Al4 In3 Mg1 Sr2 in P-4m2, cadmium at the aluminum position (CdAl) (site 1 of 3), 1 in 16 | DFT-HSE06 | energy of substitution: -0.3 eV
(10-10)-oriented cesium magnesium bromide surface in P63/mmc, 6.5 Å film | HISS | electron affinity χ: 1.1 eV
Pd3NiSi4 in Pm, neutral Si-on-Pd antisite (site 3 of 3), 32-atom cell | DFT-r2SCAN | electronic DOS in a window of about ±0.4 eV centered on the Fermi energy: 0.288 states/eV per atom
SrPdSi3 in I4mm, (100) surface, 8.5 Å film | DFT-PBEsol (remark: doubtful) | electronic DOS in a window of about ±0.2 eV centered on the Fermi energy: 0.360 states/eV per atom
Ni3 Ru1 Si8 in Fmmm | vdW-DF-cx | electronic DOS in a window of about ±0.4 eV centered on the Fermi energy: 0.228 states/eV per atom
C1 N2 Ti3 in P4/nmm, neutral carbon-site vacancy (VC), 48-atom cell, from the pure elements | PET-MAD-S 1.6 (machine-learned potential) | energy of formation: 1.1 eV
akimotoite (magnesium metasilicate) | DFT (LDA) | computed widest band gap in the vicinity of the Fermi level: 6.161 eV | computed energy gap between occupied and unoccupied states: 6.161 eV [experimental value: MgSiO3 (enstatite, Pbca): band gap 8.8 eV (300 K, normal-incidence specular reflectance)]
Mg3 O4 Zn1 in P-43m, chlorine at the oxygen position (ClO), 1 in 16 | DFT-HSE06 | computed widest band gap in the vicinity of the Fermi level: 4.041 eV | computed energy gap between occupied and unoccupied states: 0.000 eV
ZrAu2Al in Fm-3m, (110) surface, 4.6 Å film | DFT-r2SCAN | work function: 4.3 eV
Hf3 Rh2 Zr1 in P4/mmm, neutral hafnium-site vacancy (VHf) (13-fold site), 24-atom cell | vdW-DF3-opt1 | electronic DOS in a window of about ±0.4 eV centered on the Fermi energy: 0.867 states/eV per atom
(100)-oriented Pb3 S2 Se1 surface in P21/m, 14.6 Å film | DFT-PBEsol | computed energy band gap: 0.6 eV
(010)-oriented Pb5 S1 Se3 Te1 surface in Cm, 4.3 Å film | DFT-r2SCAN | IP: 4.9 eV
Hg5 Se1 Te4 in I-4 | DFT-r2SCAN | mean atomic volume: 34 Å³/atom
(110)-oriented Al2 Ir3 Mo1 surface in P4/mmm, 8.1 Å film | DFT-PBEsol | surface energy σ: 2.8 J m⁻²
chalcopyrite ZnSnN2 in I-42d, (110) surface, 5.0 Å film | DFT-PBEsol | IP: 5.4 eV
Hf2 S3 Te1, neutral hafnium-site vacancy (VHf) (4-fold site) in a sheet, 36-atom cell, from the pure elements | BEEF-vdW (remark: doubtful: it includes the strain energy of another functional's geometry) | energy of formation: 5.4 eV
(11-20)-oriented Ba1 Ca1 S2 surface in P63/mmc, 8.3 Å film | HISS | IP: 4.9 eV
D019 Fe3Sn in P63/mmc, zinc at the iron position (ZnFe), 1 in 18 | vdW-DF-cx (remark: doubtful: it includes the strain energy of another functional's geometry) | energy of substitution: 0.4 eV
(010)-oriented Fe5 Sn1 surface in C2/m, 8.2 Å film | DFT-HSE06 | work function: 4.4 eV
Fe4CoPt3 in I4/mmm, (100) surface, 5.6 Å film | HISS (remark: doubtful: the cells may be in different spin or electronic states, so their differences needn't come from the stated change) | work function: 4.6 eV
Cl2 F1 H1 Sr2 in P-4m2, selenium at the chlorine position (SeCl), 1 in 16 | DFT-r2SCAN (remark: doubtful: two programs disagree under PBEsol) | maximum atom-resolved spin moment: 0.628 Bohr magnetons
Ti2CrCN2 in Immm | DFT-PBEsol | bulk modulus: 270 GPa
(010)-oriented S1 Sn2 Te1 surface in Pmc21, 13.8 Å film | DFT (LDA) | IP: 5.0 eV
Zr2InS4 in P2/m, neutral S vacancy (site 1 of 2), 28-atom cell | DFT-PBEsol | electronic DOS in a window of about ±0.4 eV centered on the Fermi energy: 0.392 states/eV per atom
(100)-oriented Ca2 Cu3 O5 surface in Cmmm, 7.7 Å film | SevenNet-l3i5 (machine-learned potential) | surface energy σ: 0.9 J m⁻²
Co8 Pt3 in C2/m | MEAM (force field) | mean atomic volume: 13 Å³/atom
FeSi in Pm-3m, In substituting for Si, 1 in 16 | DFT-HSE06 | energy of substitution: 3.1 eV
Co6 Mg1 P4 in P-6m2, carbon at the phosphorus position (CP) (9-fold site), 1 in 12 | DFT (LDA) | electronic DOS in a window of about ±0.4 eV centered on the Fermi energy: 0.591 states/eV per atom
D019 WIr3 | r²SCAN+rVV10 | electronic DOS in a window of about ±0.4 eV centered on the Fermi energy: 0.528 states/eV per atom
MnP-type WP in Pnma, Br substituting for P, 1 in 16 | DFT-r2SCAN | lattice parameter along the a axis: 5.840 angstrom | lattice parameter b: 3.271 angstrom | length of lattice vector c: 6.197 angstrom | mean dopant–neighbour distance over the 8 closest atoms: 2.715 angstrom | lattice volume change on a per-atom basis: 1.776 %
(11-20)-oriented Bi1 Br6 Cs1 Li2 surface in R-3, 10.4 Å film | DFT-PBEsol | electron affinity χ: 3.9 eV
Ni3Sb in Pm-3m, (111) surface, 8.5 Å film | TM (remark: doubtful: it includes the strain energy of another functional's geometry) | surface energy σ: 1.7 J m⁻²